1. amorphous MoO3 with an OH density of 4.1 nm⁻², as a model of native Mo oxide, reaction Ru(dmbd)(CO)3 → Ru(dmbd)(CO)2* + CO (Ru(dmbd)(CO)3 = tricarbonyl(2,3-dimethylbutadiene)ruthenium), 1.46 nm² cell: r2SCAN+rVV10 (remark: this method missed its lab check on barriers; an approximate top, which may be no true saddle; its electronic state is in doubt; one patch of a glass that a learned potential made) apparent activation energy relative to the separated reactants 0.02 eV